| formula | space group | case | theory | result | measured |
|---|---|---|---|---|---|
| Pb₂Sn₂S₃Te | No. 25 | under uniaxial strain of -1.2% in the [100] direction | BEEF-vdW | total energy per atom referenced to zero strain 0.691 meV/atom; uniaxial stress (tension positive) -0.622 GPa | - |
| InSb | No. 63 | +2% equibiaxial strain in (100), other strain components zero | LAK | theoretical band gap 0.0 eV | unstrained InSb (cubic, F-43m): band gap = 0.18 eV (300 K) |
| Ni₄Zn₃ | No. 139 | - | PET-OMat-S (machine-learned potential) | Voigt–Reuss–Hill shear modulus 49.22 GPa; Young's modulus (Voigt–Reuss–Hill average) 132.0 GPa; second-order elastic constant C11 214.8 GPa; second-order elastic constant C12 77.89 GPa; second-order elastic constant C13 125.3 GPa; second-order elastic constant C33 158.9 GPa | - |
| Sn₂C₁₃Si | No. 156 | - | GGA-PBEsol | formation energy per atom 0.9 eV atom⁻¹ | - |